* ordered Al0.75Ga0.25As0.5Sb0.5 (C2, #5): DFT-PBEsol (remark: doubtful) static k value 13.8
* Cu1 Ga1 Se4 Si1 (I-4, #82): DFT-PBEsol static k value 11.2
* Cl1 O2 Rb1 (Cmcm, #63), +1% biaxial strain in the (001) plane, other dimensions held: DFT-PBEsol static k value 6.9
* H1 O1 Se1 Y1 (P2_1/m, #11): DFT-PBEsol static k value 13.7
* SiO2 (P21/c), -2.4% biaxial strain in the (001) plane: DFT-r2SCAN static k value 4.0; vs lab value: unstrained SiO2 (amorphous): static permittivity 3.9 (298 K)
* strontium thorium bromide (SrThBr6) (R-3, #148), -2% biaxial strain in the (0001) plane: DFT-r2SCAN static k value 7.5
* beta-tellurium(VI) oxide, -1.5% biaxial strain in the (11-20) plane: DFT-r2SCAN static k value 12.4
* AlAsO4 (aluminium arsenate) (Cmcm, #63): DFT-PBEsol static k value 9.3
* O5 S1 Sb1 Sc1 Zn2 (P1, #1): DFT-r2SCAN static k value 17.9
* 2H-ScCuO2 (P6_3/mmc, #194): r2SCAN+D3(BJ)-ATM static k value 12.3
* Ag2ZrTeO6 (R3): DFT-PBEsol (remark: doubtful) static k value 14.2
* cesium aluminum sulfide (CsAlS2) (Ama2, #40): DFT-r2SCAN static k value 7.3
* ordered Zn1.5Hg0.5WO4 (P1, #1), -1.2% uniaxial strain along [001]: DFT-r2SCAN static k value 19.5
* ordered ZnIn0.5Al1.5O4 (R-3m, #166): DFT-PBEsol static k value 10.2
* Cd1 F1 H1 O1 (Pmn2_1, #31): DFT-PBEsol static k value 8.3
* ordered Hg0.2Zn0.8S (I-4, #82): DFT-PBEsol static k value 10.7